First-principles data

When Ta substituting for Bi (site 1 of 3) in nevskite (BiSe) (P-3m1) (1 in 18) is calculated with rVV10, the substitution energy is 0.82 eV.
When the (010) surface of Zr8CN2 (C2/m) (3.8 Å film) is calculated with r²SCAN, the work function is 3.33 eV.